{"formula": "Cs2Ge2SiO7", "sg": "#2", "case": "(1-10) slab", "xc": "r2SCAN+rVV10", "ionization potential [eV]": 4.12}
{"formula": "BeGe2B2O8", "sg": "I41/acd", "case": "(101) surface", "xc": "r²SCAN", "ionization potential [eV]": 7.46}
{"formula": "CuGaSi2O6", "sg": "C2/c", "case": "(11-1) surface", "xc": "r²SCAN", "ionization potential [eV]": 5.84}
{"formula": "IrSiTe", "sg": "#14", "case": "(100) slab", "xc": "r2SCAN+rVV10", "ionization potential [eV]": 5.28}
{"formula": "SmWN3 (samarium tungsten nitride)", "sg": "#33", "case": "(100) slab", "xc": "r²SCAN", "remark": "4f levels left out", "ionization potential [eV]": 5.37}
{"formula": "TiSnF8 (titanium tin fluoride)", "sg": "#4", "case": "(001) slab", "xc": "r2SCAN+U+rVV10", "ionization potential [eV]": 10.74}
{"formula": "KSnCl3 (potassium tin chloride)", "sg": "#62", "case": "(010) slab", "xc": "r2SCAN+rVV10", "ionization potential [eV]": 5.15}
{"formula": "Ca2Sc2O5 (calcium scandium oxide)", "sg": "#63", "case": "(130) slab", "xc": "r2SCAN+rVV10", "ionization potential [eV]": 4.31}
{"formula": "Mg2RuO4 (magnesium ruthenium oxide)", "sg": "#91", "case": "(001) slab", "xc": "r²SCAN", "ionization potential [eV]": 4.06}
{"formula": "AuGaS2 (gold gallium sulfide)", "sg": "#72", "case": "(010) slab", "xc": "r2SCAN+rVV10", "ionization potential [eV]": 5.24}
{"formula": "Ag2Mg2AlV3O12", "sg": "#9", "case": "(010) slab", "xc": "GGA-PBEsol", "ionization potential [eV]": 5.91}
{"formula": "Ba2Cu2HfTe5", "sg": "C2/m", "case": "(10-1) surface", "xc": "r²SCAN", "ionization potential [eV]": 4.76}
{"formula": "KAgMgSnO4", "sg": "#14", "case": "(101) slab", "xc": "r2SCAN+rVV10", "ionization potential [eV]": 4.41}
{"formula": "MgVO2 (magnesium vanadium oxide)", "sg": "#13", "case": "(101) slab", "xc": "r²SCAN", "ionization potential [eV]": 1.84}
{"formula": "YAl3Te6 (yttrium aluminum telluride)", "sg": "#10", "case": "(100) slab", "xc": "r2SCAN+rVV10", "ionization potential [eV]": 5.16}
{"formula": "β-AgI", "sg": "#186", "case": "(11-20) slab", "xc": "r²SCAN", "ionization potential [eV]": 6.01}
{"formula": "Pt2Sc2O7 (platinum scandium oxide)", "sg": "#227", "case": "(110) slab", "xc": "r²SCAN", "ionization potential [eV]": 5.93}
{"formula": "CrWO6 (chromium tungsten oxide)", "sg": "#2", "case": "(10-2) slab, spin polarization neglected", "xc": "r2SCAN+U+rVV10", "ionization potential [eV]": 8.77}
{"formula": "CdZnO2 (cadmium zinc oxide)", "sg": "#92", "case": "(100) slab", "xc": "r²SCAN", "ionization potential [eV]": 5.42}
{"formula": "Y2HfO4F2", "sg": "#164", "case": "(0001) slab", "xc": "r2SCAN+rVV10", "ionization potential [eV]": 5.83}
{"formula": "β-UO2(SO4)", "case": "(101) slab", "xc": "r²SCAN", "ionization potential [eV]": 8.48}
{"formula": "Li2Mo3Te4 (lithium molybdenum telluride)", "sg": "#2", "case": "(100) slab", "xc": "r2SCAN+rVV10", "ionization potential [eV]": 3.98}
{"formula": "KBa4Sr3Bi3Te3", "sg": "P21/m", "case": "(101) surface", "xc": "r2SCAN+rVV10", "ionization potential [eV]": 2.98}
{"formula": "Bi2WO6 (bismuth tungsten oxide)", "sg": "#19", "case": "(101) slab", "xc": "r²SCAN", "ionization potential [eV]": 5.84}
{"formula": "Cs2AgAsTe4", "sg": "#70", "case": "(001) slab", "xc": "r2SCAN+rVV10", "ionization potential [eV]": 4.20}
{"formula": "CsVO2Cl2", "sg": "Pnma", "case": "(210) surface", "xc": "r2SCAN+rVV10", "ionization potential [eV]": 7.59}
{"formula": "RbGd2CuO4", "sg": "P-3m1", "case": "(0001) surface", "xc": "r2SCAN+U+rVV10", "ionization potential [eV]": 0.85}
{"formula": "AgCd2AlS4 (silver cadmium aluminum sulfide)", "sg": "#121", "case": "(101) slab", "xc": "r²SCAN", "ionization potential [eV]": 6.02}
{"formula": "Y2AuAlO5 (yttrium gold aluminum oxide)", "sg": "#187", "case": "(11-20) slab", "xc": "r²SCAN", "ionization potential [eV]": 4.48}
{"formula": "B4As3P", "sg": "#31", "case": "(010) slab", "xc": "r2SCAN+rVV10", "ionization potential [eV]": 4.92}
{"formula": "TlCu2O4 (thallium copper oxide)", "sg": "#88", "case": "(211) slab", "xc": "r2SCAN+U+rVV10", "ionization potential [eV]": 6.16}
{"formula": "TlAsS3", "sg": "#71", "case": "(110) slab", "xc": "r2SCAN+rVV10", "ionization potential [eV]": 6.15}